LDA gives YNbSe4 [I41/a] a calculated smallest direct gap of 0.406 eV.
PET-MAD-S 1.6 (machine-learned potential) predicts that Y$_4$Ir$_7$Pb$_6$ [Im-3m, no. 229] (under uniaxial strain of +1% in the [001] direction, other dimensions fixed) has an energy relative to the unstrained cell of 1.297 meV/atom and a uniaxial stress, positive in tension of 2.050 GPa.
r2SCAN gives ZrNi2Cd5 [I4/mmm] a density of states within about 0.2 eV of the Fermi level of 0.496 states/eV per atom.
LDA gives Cr$_2$CN [Ama2, no. 40] (remark: doubtful: it includes the strain energy of another functional's geometry) an energy relative to the P-6m2 order of 9.262 meV/atom.